Computed values

[r²SCAN] AlIn5P4Sb2 [P3m1, #156]: a = 4.271 Å, lattice parameter c = 21.08 Å
[GGA-PBEsol] Ga3In2P3Sb2 [Cm, #8], neutral P vacancy (next to 4 Ga), 30-atom supercell, elemental reference states (remark: doubtful): formation enthalpy = 1.79 eV
[PET-OMAD-S (machine-learned potential)] niobium silicide (Nb3Si2) [P4/mbm, #127]: E_f = -0.72 eV atom⁻¹
[PET-MAD-S 1.6 (machine-learned potential)] BaIn intermetallic [Cmcm, #63]: atomic volume = 36.3 Å3/atom
[HLE17] ZrNbMoIr intermetallic [F-43m, #216]: D(E) averaged from about 0.4 eV below to about 0.4 eV above E_F = 0.648 states/eV per atom
[r²SCAN] Cd2GePbAs4 [Fmm2]: D(E) averaged from about 0.4 eV below to about 0.4 eV above E_F = 0.209 states/eV per atom
[HSE] magnesium mercury zinc selenide (Mg2HgZn2Se5) [I-4m2, #119], (100) surface plane, 4.1 Å thick film: theoretical energy band gap = 2.69 eV
[r²SCAN] barium tantalum oxide (Ba2Ta2O7) [C2/m, #12]: CBM effective mass = 0.54 mₑ